Compound  Symmetry  System  Method  Remark  Result  measured
RbBe2F5  C2  gap: HSE06, wavelength: 589, thickness: 500  r2SCAN with independent particles and HSE06's gap, at long wavelengths  -  static refractive index in the independent-particle approximation 1.33; static birefringence Δn (IPA) 0.005  RbBe2F5 (phase not stated): refractive index = 1.332 (mean index)
TiCs2N2  Ibam  -  r²SCAN  -  mass density 4.48 g/cc; cohesive energy Ec 3.90 eV per atom  -
NbPSe  Immm  -  phonons alone in r2SCAN, at 300 K  -  electron λ_mfp (300 K, r2SCAN) 4.7 nm  -
CsTaO4H2  Ama2  -  r²SCAN  -  mean atomic volume 12 A^3/atom  -
NH4In2Br3  P2  -  the Bethe-Salpeter equation (on r2SCAN's bands)  -  lowest singlet exciton binding energy from the Bethe–Salpeter equation 0.337 eV; energy separation from S1 to the first bright excitonic state 0.000 meV; total oscillator strength density of the lowest-lying bright exciton 0.65 per nm³; polarization-maximized oscillator strength of the lowest bright excitonic transition 1.9 per nm³; exciton singlet–triplet splitting 161.8 meV  -
Al2Zn2Ca  I4/mmm  -  phonons alone in r2SCAN, at 300 K  -  electron λ_mfp (300 K, r2SCAN) 14.7 nm  -
Sc2CaO4  Pnma  -  r²SCAN  -  conduction-band density of states effective mass 1.13 mₑ; electron effective mass in the lightest direction 0.65 mₑ; maximum directional electron effective mass 1.97 mₑ; CB to CB+1 separation ΔE at the CBM k-point 0.51 eV; hole DOS mass 2.78 mₑ; effective hole mass mh* along the direction of smallest mass 1.45 mₑ  -
Pd2LuSi2  I4/mmm  -  r2SCAN, for the best-conducting or the mean polarisation  -  energy of the first plasmon for the polarisation of highest conductivity or averaged over polarisations 16.61 eV  -
Al2Rh2MoGe3  P-1  wavelength: 633, thickness: 10  r²SCAN  -  smallest principal plasma frequency ħω_p 1.36 eV; reflectance at 633 nm 44 %; plasmonic quality factor −ε1/ε2 at 633 nm 0.00; perceptual lightness L* 72; a* 0.00; yellowness (b*) -1  -
RhPtPbSb  P3m1  -  r²SCAN  -  magnetization M 0.0 μB/atom  -
BaNa2Rb2P2  R-3m  -  r2SCAN+rVV10 with independent particles and HSE06's gap, where absorption reaches 1 per μm  by direct transitions alone, 0.16 eV above the indirect gap  E(α = 1 μm⁻¹) 1.57 eV  -
SnTi2As  P-6m2  -  GGA-PBEsol  -  formation energy from the elements -0.6 eV per atom  -
W2Se3S  P-6m2  -  HSE  -  calculated Eg^dir 1.27 eV  -
Sn2AuP  R-3m  -  r2SCAN+rVV10  -  magnetization M 0.0 μB/atom  -
InBa2  Pnma  -  r²SCAN  -  formation energy from the elements -0.4 eV per atom  -
LuLaSe3  Cmcm  -  r²SCAN  -  ε_elec from r2SCAN 7.59  -
CdIrKH6  F-43m  -  the Bethe-Salpeter equation (on r2SCAN's bands)  -  lowest singlet exciton binding energy from the Bethe–Salpeter equation 0.767 eV; energy separation from S1 to the first bright excitonic state 83 meV; total oscillator strength density of the lowest-lying bright exciton 1.68 per nm³; exciton singlet–triplet splitting 45.5 meV  -
ScCuSn  P63mc  compare: structure  PBEsol against the same structure  -  ΔE (PBEsol) with respect to the trial's reported lower-lying structure -2 meV/atom  -
Hg3SbS4Cl  P63mc  -  r²SCAN  -  calculated Eg^dir 2.13 eV  -
CdI2-type HfS2  -  temperature: 300  Boltzmann equation in PET-MAD (on a structure that the potential relaxed and DFT didn't)  -  average lattice thermal conductivity at 300 K from the Boltzmann transport equation with a machine-learned potential 11.20 W/mK; κph at 300 K along the most thermally conductive direction, from the BTE using a machine learning potential (MLP) 16.40 W/mK; lowest directional lattice thermal conductivity at 300 K from the Boltzmann transport equation with a machine-learning interatomic potential 0.80 W/mK; lattice thermal conductivity anisotropy ratio κ_max/κ_min at 300 K (BTE, machine-learned potential) 21.60; κL,avg (300 K, isotopically pure, BTE, MLIP) 11.30 W/mK; MLIP-predicted mean relative line width of the phonon modes at 300 K from the Peierls-Boltzmann equation 2.4 %  -
Cu3La3P4  I-43d  -  HSE  -  calculated bandgap energy 1.0 eV  -
K2GeCl6  P-3m1  -  HSE  -  calculated Eg^dir 3.23 eV  -
ThCr2Si2-type BaRu2As2  I4/mmm  -  r2SCAN+rVV10  -  formation energy from the elements -0.8 eV per atom  -
CaThP2O8  Pc  -  r²SCAN  -  formation energy from the elements -3.2 eV per atom  -